Task: estimate the rev-vdW-DF2 result for MnNiCl2I2 (Cm) (+1.6% uniaxial strain along [001]).
Answer: volume 25.9 A^3/atom

Experimentally, GeO2 (P3221) has a band gap of 6.6 eV (hexagonal, quartz type).
Task: estimate the HSEsol result for α-quartz germanium(IV) oxide (P3221).
Answer: theoretical band gap Eg 5.22 eV